Calculated properties

r2SCAN run on YAu3 intermetallic in Pmmn finished: heat of formation = -0.76 eV per atom
r2SCAN run on TlPuF4 in P4/mmm finished: heat of formation = -3.39 eV per atom
r2SCAN run on Au3Zn2Ga2 intermetallic in C2/m finished: heat of formation = -0.17 eV per atom
r2SCAN run on ordered NiSe0.5S0.5 in P3m1 finished: heat of formation = -0.31 eV per atom
r²SCAN+U+rVV10 run on C3H9Cl3MnN2O2 in Pca21 finished: heat of formation = -0.72 eV per atom
r²SCAN+U run on GdCu3Mn4O12 (gadolinium copper manganese oxide) in Im-3 finished: heat of formation = -1.85 eV per atom
r²SCAN+rVV10 run on Tl4I3F in Immm finished: heat of formation = -0.95 eV per atom
r2SCAN run on Sr2PtCuAl4 intermetallic in Amm2 finished: heat of formation = -0.60 eV per atom
r2SCAN run on Mg2Sn3O8 (magnesium tin oxide) in C2/m finished: heat of formation = -2.12 eV per atom
r2SCAN run on Ba3AgIn3 in C2/m finished: heat of formation = -0.47 eV per atom
r2SCAN run on Ti3NbGa2C2 (titanium niobium gallium carbide) in P3m1 finished: heat of formation = -0.81 eV per atom
r²SCAN+U run on YFePoO6 in P-31c finished: heat of formation = -1.94 eV per atom
r²SCAN+rVV10 run on La14CSb8O7 in P4bm finished: heat of formation = -2.31 eV per atom
r²SCAN+rVV10 run on SrAgBiS3 (strontium silver bismuth sulfide) in P2_1/m finished: heat of formation = -1.02 eV per atom
r2SCAN run on Ca2MgSn5 intermetallic in Pbam finished: heat of formation = -0.38 eV per atom
r2SCAN run on ScRh4Sn2 intermetallic in R-3m finished: heat of formation = -0.64 eV per atom